Simulation summary

| Crystal | Space group | System | Method | Result |
|---|---|---|---|---|
| Ba1 In2 Ir1 | Cmcm | at a pressure of 1 GPa | r2SCAN | electronic DOS in a window of about ±0.2 eV centered on the Fermi energy 0.459 states/eV per atom |
| Co1 Ir1 Nb2 | Pmn2₁ | (010) plane strained biaxially by -3% | r2SCAN | longest Ir–X distance (X = first-shell neighbor) 3.895 Å; relative change in the (010) interplanar spacing 8.120 % |
| Cl4 I2 K2 Sn1 | I4/mmm | constrained to the Rb₂SnCl₄I₂ lattice | HSE06 | reflectance R at λ = 589 nm 9.105 %; index of refraction at 589 nm 1.864; k (589 nm) 0.000; index of refraction at 193 nm 2.492; k (193 nm) 0.736 |
| Co1 Ge1 Mo2 | F4̄3m | constrained to the Fe₂CoGe lattice | WC | net spin moment 0.08 μ_B/atom |
| FeIr4In3 | P4/mmm | - | PBEsol | polycrystalline shear wave velocity 2.171 km s⁻¹; elastic Debye temperature θD 290.0 K |
| F3 Ga1 V1 | Pm3̄m | (001) plane strained biaxially by -1% | r2SCAN0 | highest spin moment of any atom 2.418 Bohr magnetons; strain energy 1.746 meV per atom; direction-averaged in-plane stress σip (positive for tension) -2.055 GPa |
| Al1 In3 Mn6 Sn2 Zr1 | P6̄m2 | ferromagnetic (101̄1) sheets with alternating magnetization | PBEsol | net spin moment 0.00 μ_B/atom |
| TeBr | C2/m | - | PET-OMat-S+D3(BJ) (machine-learned potential) | mean atomic volume 32.2 Å3/atom |
| Mg1 O4 Sn3 | P4mm | at a pressure of 2 GPa | r2SCAN+D3(BJ) | mean atomic volume 16.2 Å3/atom |
| C₂H₆Cl₂STe | P2₁ | - | HSE06+D3 | average Te-site bond length (3 nearest neighbors) 2.550 Å |
| Br7 S1 Ta3 | Cm | ε_[010] = +1.5%, uniaxial | HSE12 | calculated smallest direct gap 1.872 eV; median optical transition energy 6.900 eV |
| Hg3 Pb1 Te4 | Amm2 | - | PET-OMat-S (machine-learned potential) | lowest zone-centre optic mode frequency (negative when imaginary) 15.02 cm⁻¹ |